Calculated properties

the gas-phase oxidative addition CoCl2 + CH3OH → CoH(CH3O)Cl2
functional: CCSD(T)//ωB97X-D3(BJ)
remark: the same calculation in ωB97M-V missed its lab check on transition metals' reaction enthalpies; a large T1 diagnostic; a species has a lower, rearranged form; a species is a high-lying doublet, not what would really form
enthalpy change from reactants to products at 298 K: 166.1 kJ mol⁻¹

gas-phase proton-transfer reaction SnCl2 + CH3CH2OH → Sn(CH3CH2O)Cl + HCl
functional: ωB97M-V//ωB97X-D3(BJ)
enthalpy change from reactants to products at 298 K: 47.3 kJ mol⁻¹
reaction free energy ΔG at 100 °C and 1 bar: 54.8 kJ mol⁻¹
reaction free energy ΔG at 200 °C and 1 bar: 57.2 kJ mol⁻¹
reaction free energy ΔG at 300 °C and 1 bar: 59.6 kJ mol⁻¹
reaction free energy ΔG at 400 °C and 1 bar: 61.9 kJ mol⁻¹

gas-phase formation of Mo(CH2CHCH2)3Cl and Al(CH2CHCH2)Cl2 from Mo(CH2CHCH2)4 and AlCl3 via ligand exchange
functional: r2SCAN-D4//ωB97X-D3(BJ)
remark: not checked against measurements
enthalpy change from reactants to products at 298 K: 64.0 kJ mol⁻¹

Sc(N(CH3)2)3(g) + HI(g) → Sc(N(CH3)2)2I(g) + HN(CH3)2(g)
functional: r2SCAN-D4//ωB97X-D3(BJ)
remark: the same calculation in ωB97M-V missed its lab check on transition metals' reaction enthalpies
enthalpy change from reactants to products at 298 K: -123.1 kJ mol⁻¹

gas-phase ligand exchange PtH(CH3)2Cp + SiH4 → PtH2(CH3)Cp + SiH3CH3
functional: r2SCAN-D4//ωB97X-D3(BJ)
remark: not checked against measurements
enthalpy change from reactants to products at 298 K: -61.2 kJ mol⁻¹

gas-phase OA reaction Rh(C2H4)(acac) + CH4 ⟶ RhH(C2H4)(acac)(CH3), acac: acetylacetonate
functional: ωB97M-V//ωB97X-D3(BJ)
remark: this method missed its lab check on transition metals' reaction enthalpies
enthalpy change from reactants to products at 298 K: -4.9 kJ mol⁻¹
reaction free energy ΔG at 100 °C and 1 bar: 46.2 kJ mol⁻¹
reaction free energy ΔG at 200 °C and 1 bar: 59.8 kJ mol⁻¹
reaction free energy ΔG at 300 °C and 1 bar: 73.2 kJ mol⁻¹
reaction free energy ΔG at 400 °C and 1 bar: 86.4 kJ mol⁻¹

the gas-phase ligand exchange Ni(CH2CHCH2)Cp + SiCl(CH3)3 → NiCpCl + Si(CH2CHCH2)(CH3)3
functional: CCSD(T)//ωB97X-D3(BJ)
remark: not checked against measurements; a large T1 diagnostic
enthalpy change from reactants to products at 298 K: 89.1 kJ mol⁻¹

gas-phase oxidative addition Mo(CH2CHCH2)Cp(CO) + CH4 → MoH(CH2CHCH2)(CH3)Cp(CO)
functional: r2SCAN-D4//ωB97X-D3(BJ)
remark: the same calculation in ωB97M-V missed its lab check on transition metals' reaction enthalpies; the path may end in a higher isomer of the product
enthalpy change from reactants to products at 298 K: -9.9 kJ mol⁻¹

gas-phase silylation reaction ReCl5 + Si2H6 → Re(SiH3)Cl4 + SiH3Cl
functional: PBE0-D3(BJ)//ωB97X-D3(BJ)
remark: not checked against measurements; strong spin-orbit coupling is left out
enthalpy change from reactants to products at 298 K: -55.5 kJ mol⁻¹

the gas-phase ligand exchange SiBr4 + SiH2I2 → SiBr3I + SiH2BrI
functional: PBE0-D3(BJ)//ωB97X-D3(BJ)
remark: not checked against measurements
enthalpy change from reactants to products at 298 K: 1.3 kJ mol⁻¹

vapor-phase GeH2 insertion into a bond of BCl3 producing BCl2GeH2Cl
functional: ωB97M-V//ωB97X-D3(BJ)
enthalpy change from reactants to products at 298 K: -138.5 kJ mol⁻¹
reaction free energy ΔG at 100 °C and 1 bar: -85.9 kJ mol⁻¹
reaction free energy ΔG at 200 °C and 1 bar: -71.2 kJ mol⁻¹
reaction free energy ΔG at 300 °C and 1 bar: -56.6 kJ mol⁻¹
reaction free energy ΔG at 400 °C and 1 bar: -42.0 kJ mol⁻¹